| crystal | symmetry | case | method | remark | result |
|---|---|---|---|---|---|
| NiCu2Al2 | - | (0001)-oriented slab, ~10 Å thick, indexed on the ordered crystal's axes, outermost Al replaced by Mg | HSE06 | doubtful | maximum spin magnetic moment on a single atom 1.122 μB |
| Li3TaNb2Co3Al3 | Cc | - | r²SCAN | - | a-axis length 7.388 Å; lattice constant b 12.66 Å; cell length c 7.335 Å; density ρ 6.654 g/cm³; ⟨dNN⟩ 2.497 Å; cell angle beta (conventional cell) 110.2 ° |